Calculated properties

NbIn2 (#123) / TM / density of electronic states g(E) within roughly 0.2 eV on either side of the Fermi level 0.348 states/eV per atom / average band velocity magnitude at E_F 5.979 10⁵ m/s
BaCu2As2 (#129), +1.2% shear, axes [001] and [100] / r2SCAN / density of electronic states g(E) within roughly 0.2 eV on either side of the Fermi level 0.387 states/eV per atom / energy relative to the unstrained structure 0.549 meV atom⁻¹ / shear stress σ_s 0.725 GPa